Calculated properties

Compound & Symmetry & Case & Theory & Result \\
\hline
Mo$_3$NbS$_4$Se$_4$ & Cm & freestanding sheet, 2 layers & r²SCAN & electronic density of states near the Fermi level (within about 0.2 eV) 0.304 states/eV per atom \\
Al$_2$Ir$_2$NiZnZr$_3$(010) & Amm2 & 18.3 Å film & HSE06 & calculated band gap 0.00 eV \\